vdW-DF-cx predicts that the (110) surface plane of TiAu$_{2}$Zn$_{2}$ [Cmcm, orthorhombic] (8.2 Å film) has a vacuum work function of 3.91 eV.

DFT (r2SCAN) gives Br on the I site in Rb$_{3}$OI [P6$_{3}$/mmc, hexagonal] (1 in 6) a unit-cell edge length a of 7.726 angstrom, a cell parameter along the c axis of 6.983 angstrom, an average nearest-neighbor distance at the 18-coordinate dopant site of 4.266 angstrom and a relative change in volume per atom of -1.564 %.

DFT-LDA gives GeSi$_{2}$C$_{2}$Sn [P6$_{3}$mc, hexagonal] a density of states within about 0.4 eV of the Fermi energy of 0.144 states/eV per atom.

HSE06+D3(BJ) predicts that I on the Se site (site 2 of 4) in In$_{5}$Ga$_{3}$Se$_{4}$S$_{4}$ [P1, triclinic] (1 in 8) has a theoretical largest eigenvalue gap in the neighborhood of the Fermi level of 1.130 eV and a theoretical HOMO-LUMO gap of 0.000 eV.